Calculated properties

NiAuAl2 (space group P4/mmm, no. 123)
functional: r2SCAN
calculated energy band gap: 0.0 eV

K(IF5)2(HF2) (space group I4/mcm)
functional: HSE06
calculated energy band gap: 6.4 eV